Simulation summary

With PBEsol, we obtain for a neutral niobium vacancy (V$_{Nb}$) (site 4 of 4) in monoclinic TaNb$_{2}$P$_{3}$ in Cm, #8 (36-atom supercell) (remark: doubtful: the moment doesn't fit the electron count, so bands are partly filled on this k-mesh) a net spin moment of the cell of 0.534 μB and a largest spin moment on one atom of 0.049 μB.
Calculations on substitutional nitrogen on the oxygen site (N$_{O}$) (next to 3 Cd and 1 Zn) in rhombohedral ordered Cd$_{0.5}$Zn$_{0.5}$O in R3m, #160 (1 of 14 replaced) with PBE yield a net spin moment of the cell of 1.074 μB and a largest spin moment on one atom of 0.415 μB.